Compound & System & Functional & Remark & Transition level above valence band of monoclinic ZrO2 (+2/0) [eV] \\
\hline
an O vacancy near the interface of monoclinic ZrO2(001) on amorphous SiO2 & 3.5 Å into the amorphous SiO2 from interface 2, at a site bonded to 2 Si & r²SCAN & one site in one model; a nearby site is lower; a lower state of another sort isn't counted; includes a wider rearrangement of the stack; the same calculation in HSE06 missed its lab check & 1.44 \\